Hf2Ta6Si3Ge (C2) | r²SCAN-L (remark: doubtful: it includes the strain energy of another functional's geometry) | excess enthalpy over a mechanical mixture of Fmm2 HfTa₃Si₂ and Fmm2 HfTa₃Ge₂: 0.890 meV/atom